First-principles data

Task: estimate the optB88-vdW result for Ag<sub>2</sub>Al [P-62m, No. 189].
Answer: computed band gap 0.00 eV

Task: estimate the r2SCAN+D3(BJ) result for ZrSe2I2 [C2/m] (+1% biaxial strain in the (001) plane).
Answer: lowest Γ-point phonon frequency excluding acoustic modes (imaginary reported as negative) 44.00 cm^-1

Task: estimate the r2SCAN+D3(BJ)-ATM result for Rb<sub>2</sub>KTcO<sub>4</sub> [I-4, No. 82].
Answer: computed band gap 1.09 eV

Task: estimate the GFN1-xTB (tight binding) result for Ti<sub>3</sub>MoC<sub>4</sub> [R-3m, No. 166].
Answer: Hill shear modulus 124.3 GPa, Young's modulus (Voigt–Reuss–Hill average) 315.9 GPa, elastic stiffness coefficient c<sub>11</sub> 406.8 GPa, elastic stiffness coefficient c<sub>12</sub> 148.5 GPa, elastic stiffness coefficient c<sub>13</sub> 150.0 GPa and elastic stiffness coefficient c<sub>33</sub> 358.9 GPa

Task: estimate the SevenNet-l3i5+D3(BJ) (machine-learned potential) result for ordered Ga<sub>0.2</sub>In<sub>0.8</sub>P<sub>0.4</sub>As<sub>0.6</sub> [Imm2, No. 44] (+2% equibiaxial strain in (001)).
Answer: E<sub>strained</sub> − E<sub>unstrained</sub> 5.631 meV/atom and ⟨σ<sub>∥</sub>⟩ (tension positive) 1.681 GPa

Task: estimate the r2SCAN+rVV10 result for Y2RuNiZn [Imm2] (-2% biaxial strain in the (001) plane).
Answer: computed band gap 0.00 eV

Task: estimate the mBJ result for B<sub>4</sub>AsP<sub>3</sub> [Cm, No. 8] (remark: doubtful).
Answer: electron band mass 0.33 m_e

Task: estimate the WC result for CaAuZn<sub>3</sub> [I4mm, No. 107].
Answer: computed band gap 0.00 eV

Q: What does HSE give for SrPbSe<sub>2</sub> [R-3m, No. 166]?
A: The ΔE<sub>f</sub> is -1.42 eV atom⁻¹.

Q: What does HSE give for Pb5S2Se2Te [R3m] (-1% uniaxial strain along [0001])?
A: The cell volume per atom is 29.1 Å³ per atom.

Q: What does rev-vdW-DF2 give for α-beryllium dichloride [Ibam, No. 72]?
A: The lowest Γ-point phonon frequency excluding acoustic modes (imaginary reported as negative) is 78.04 cm^-1.

Q: What does WC give for Rh3Pt [I4/mmm]?
A: The mean density of states in a window of roughly ±0.2 eV centred on E<sub>F</sub> is 1.499 states/eV per atom and the average band velocity magnitude at E<sub>F</sub> is 4.023 10⁵ m/s.